Calculated properties

At the r2SCAN+D3(BJ) level, a 2D sheet of MoTa2S5Se (space group Cm, No. 8) (thickness 1 layer) shows an avg. NN distance r_NN of 2.444 Å, a distance between the outermost atomic planes of 3.262 Å, a unit-cell parameter a of 5.729 Å and a lattice constant b of 9.901 Å.
According to GAM, the (100) surface of MnAuO3 (space group P21/m) (17.8 Å film) (remark: not the ground state) has a workfunction of 5.62 eV.
At the DFT-r2SCAN level, RuRhPt2Al4 intermetallic (space group P4mm, No. 99) shows a unit-cell parameter a of 3.074 Å, a lattice parameter c of 11.66 Å, a theoretical density of 10.58 g/cm^3, an avg. NN distance r_NN of 2.583 Å and a minimum interatomic distance of 2.555 Å.
According to DFT (LDA), Ta2NiS4 (space group P-3m1) has a magnetic moment of 0.00 Bohr magnetons per atom.
At the revTPSS level, a neutral Ar interstitial defect in potassium lithium palladium chloride KLiPdCl6 (space group P312, No. 149) (27-atom cell, chemical potentials of the pure elements) (remark: doubtful: it includes the strain energy of another functional's geometry) shows a ΔE_f of 0.58 eV.
At the DFT-PBEsol level, a neutral Ag vacancy defect in SrPd4Ag intermetallic (space group F-43m, No. 216) (24-atom cell, chemical potentials of the pure elements) shows a ΔE_f of 0.87 eV.
According to PET-MAD-S 1.6+D3(BJ) (machine-learned potential), a 2D sheet of ordered Hf0.75Zr0.25S0.5Se1.5 (space group Pm, No. 6) (thickness 1 layer) has a formation energy of -1.56 eV per atom.
At the r2SCAN+rVV10 level, a neutral O interstitial defect in lanthanum platinum selenide La6PtSe5 (space group C2/m, No. 12) (36-atom cell, chemical potentials of the pure elements) shows a ΔE_f of -4.47 eV.
At the DFT-r2SCAN level, a La-for-Y substitution in YBaSe2F (space group P4/mmm, No. 123) (substitution level 1/8) shows a unit-cell parameter a of 5.622 Å, a lattice parameter c of 4.383 Å, an average distance from the impurity site to the 2 nearest atoms of 2.305 Å and a per-atom volume change ΔV/V_0 of 1.877 %.
At the PET-OMat-S (machine-learned potential) level, Ta2Ti3WRu6 intermetallic (space group Immm, No. 71) shows a G_H of 83.58 GPa, a Young's modulus (Voigt–Reuss–Hill average) of 223.4 GPa, a frequency of the highest optical mode at Γ in the computed cell of 262.5 1/cm, an E_mix (ref. Ta5WRu6 and Ti5WRu6, both Immm) of 36.01 meV per atom, a ν_VRH of 0.337 and a polycrystalline P-wave velocity of 5.366 km/s.
At the EAM (force field) level, the (110) surface of Ta4W4Mo3 intermetallic (space group C2/m, No. 12) (8.9 Å thick layer) shows a specific surface energy of 2.50 J/m2.
According to HISS, the (010) surface of ordered In0.6Ga0.4P0.6Sb0.4 (space group Cm, No. 8) (4.2 Å thick layer) (remark: doubtful: it includes the strain energy of another functional's geometry) has a specific surface energy of 0.48 J/m2.